First-principles data

## NaLa2Pt3As3 [R-3c], neutral La vacancy, La-rich
r2SCAN meta-GGA results
formation enthalpy: 5.76 eV

## Zr36Cd15In3N19 [P3m1], neutral N vacancy, N-rich
r2SCAN meta-GGA results
formation enthalpy: 0.64 eV

## Pt₂Ge [P-3, no. 147], neutral Pt-site vacancy, Pt-rich conditions
r2SCAN meta-GGA results
formation enthalpy: 0.53 eV

## BaSrPdTiO₆ [F-43m, no. 216], neutral O-site vacancy, O-rich conditions
r2SCAN meta-GGA results
formation enthalpy: 1.80 eV